Computed values

PBEsol gives polar orthorhombic HfO2 (space group 29) with cation-site In at 18.8% and compensating O vacancies on 4.69% of the O sublattice (stress-free, one quasi-random Hf26In6O61 cell, single domain, axis 1 the long one and 3 along the polarization as counted from fluorite) (remark: not checked against measurements) an elastic stiffness C11 of 322 GPa, an elastic stiffness C22 of 360 GPa, an elastic stiffness C33 of 373 GPa, an elastic stiffness C23 of 128 GPa, an elastic stiffness C13 of 105 GPa and an elastic stiffness C12 of 125 GPa.
RPBE ΔSCF on r²SCAN+rVV10 geometries predicts that a surface O atom (bonded to H, and to C of the adsorbate; donating an H bond to O; 2.0 Å above the adsorbate-free surface's top heavy atom) beside reacted butanal (turned into C4H9O2 (with OH from the slab, on Ti)) on TiN(111) covered by 2/3 ML O + 1/3 ML OH, both on the N sites that continue the bulk lattice (coverage 1.08 per nm²) (remark: its lab check passed, but had no case like this; an idealized termination; other products may be lower; the hole is probably overscreened in this small cell) has an O 1s binding energy (referenced to the Fermi level, calibrated to one measured line) of 532.95 eV.
RPBE//rev-vdW-DF2 predicts that the reaction Zr(CH3NCH2)(N(CH3)2)3* → Zr(N(CH3)2)3* + CH3NCH2* on Si-terminated ZrSi2(021) (axes c < a < b) has a reaction barrier measured from the adsorbed reactant of 1.17 eV.
HSE06 on r²SCAN geometries predicts that an O atom (bonded to 2 In, 1 Ga and 1 Zn; to 2 In and 1 Ga without the defect; 3.58 Å from the defect) at interstitial H (charge +1; as a hydroxyl; nearest metals In at 2.6 Å, In at 2.7 Å, Zn at 3.0 Å, Zn at 3.6 Å and Zn at 3.8 Å) in underdense amorphous InGaZnO4 of density 4.75 g/cm³ (remark: such values missed their lab check; a learned potential made the glass) has a ¹⁷O QCC (C_Q) of -3.84 MHz.